DFT results

C54 TiSi2 in Fddd, (010) surface, 8.3 Å film; PBE; DOS within ~0.2 eV of E_F 0.554 states/eV per atom
Ge5Si9 in Imm2, #44; PBEsol; arithmetic mean of the Voigt and Reuss shear moduli 56.18 GPa; VRH Young's modulus 136.9 GPa
Co2NiSi6(11-20) in P-3m1, #164, 7.5-Å-thick slab; PBEsol; surface energy per unit area 1.9 J/m^2
ordered NiGe0.25Si0.75 in Pmm2, #25; LAK; DOS within ~0.4 eV of E_F 0.285 states/eV per atom
Hg2STe in R3m, (11-20) surface, 6.5 Å film; LDA; ionization potential 5.3 eV
TaNi3 in Pmmn, (100) surface, 8.5 Å film; LDA (remark: doubtful: it includes the strain energy of another functional's geometry); surface energy per unit area 2.7 J/m^2
zinc-blende ScN in F-43m; r2SCAN; formation energy -1.9 eV/atom; vs measured: ScN (Fm-3m): formation enthalpy = -75 kcal/mol (298 K)
Ba2BiSb2 in Immm, #71; MACE-MPA-0 (machine-learned potential); formation energy -0.9 eV/atom
IrRhAl2(1 1 0) in P4/mmm, #123, 4.2-Å-thick slab; LDA; work function φ 5.2 eV
Sb4Se3Te3 in C2/m, (010) surface, 6.2 Å film; WC (remark: doubtful: it includes the strain energy of another functional's geometry); surface energy per unit area 0.6 J/m^2
Cu3TeS3Cl in R3m, O substituting for Cl, under +0.8% of biaxial strain in the (0001) plane, 1 in 4; PBE; substitutional energy 0.6 eV
hR3-CaSi2(10-11), 16.1-Å-thick slab; r2SCAN (remark: doubtful: it includes the strain energy of another functional's geometry); surface energy per unit area 1.1 J/m^2